| Formula | Space group | Functional | Average volume per atom [A^3/atom] |
|---|---|---|---|
| Nb8Se3S | I4mm | HSE06+D3(BJ) | 17 |